O3 adsorbed on Rh(211) precovered with 1.7 hfac per nm², 1.78 nm² cell, hfac: hexafluoroacetylacetonate; r2SCAN+rVV10//rev-vdW-DF2 (remark: the same calculation in rev-vdW-DF2 missed its lab check on clean surfaces; it may split as it lands; the layer has a lower arrangement that the search missed; the search may have missed a lower arrangement of the layer; the slab's lower magnetic state isn't used); adsorbate binding energy (negative = attractive) -3.28 eV
SiH3Cl on Ru/Si-terminated RuSi(110) (CsCl type) with 13.4 O/nm² precoverage, A = 0.97 nm²; optB88-vdW//rev-vdW-DF2 (remark: the same calculation in rev-vdW-DF2 missed its lab check on clean surfaces; the surface itself rearranges; the layer rearranges into a lower form than its reference; it may split as it lands; the layer has a lower arrangement that the search missed; may include a further rebuilding of the surface); adsorbate binding energy (negative = attractive) -0.43 eV
Ir(C5H7O2)(CO)2 adsorbed on Ir(111) with 23.0 preadsorbed B per nm², 1.61 nm² cell, acac: acetylacetonate; optB88-vdW//rev-vdW-DF2 (remark: the same calculation in rev-vdW-DF2 missed its lab check on clean surfaces; the layer has a lower arrangement that the search missed; the search may have missed a lower arrangement of the layer); adsorbate binding energy (negative = attractive) -2.55 eV
CH3 adsorbed on Al-terminated θ-CuAl2(001) precovered with 1.1 iPr-amd per nm², 1.83 nm² cell, iPr-amd: N,N'-diisopropylacetamidinate; r2SCAN+rVV10//rev-vdW-DF2 (remark: the same calculation in rev-vdW-DF2 missed its lab check on clean surfaces); adsorbate binding energy (negative = attractive) -2.14 eV
BCl3 on GaN(10-10) with each top-layer Ga capped by one F and each top-layer N by one H, molecular adsorbate, areal density 1.01 nm⁻²; RPBE-D3//r2SCAN+rVV10 (remark: not checked against measurements; at best metastable, as a reacted form is lower in r2SCAN+rVV10); electronic adsorption energy ΔE_ads, exothermic negative -0.42 eV
SiH2(NEt2)2 adsorbed on Ge(100)-(2×1), with one H on each dimer atom, molecular adsorbate, areal density 0.39 nm⁻²; HSE06-D3//r2SCAN+rVV10 (remark: not checked against measurements); electronic adsorption energy ΔE_ads, exothermic negative -0.80 eV
N2 on the clean TiN(111) surface, Ti-terminated, molecular adsorbate, areal density 1.08 nm⁻²; RPBE (remark: the same calculation in r2SCAN+rVV10 missed its lab check; the slab's magnetism is unchecked); electronic adsorption energy ΔE_ads, exothermic negative -2.33 eV
MoCl4 adsorbed on Si-terminated tetragonal MoSi2(112) precovered with 16.9 Si per nm², 1.24 nm² cell; rev-vdW-DF2 (remark: this method missed its lab check on clean surfaces; the surface itself rearranges; the layer rearranges into a lower form than its reference; the layer has a lower arrangement that the search missed); adsorbate binding energy (negative = attractive) -2.89 eV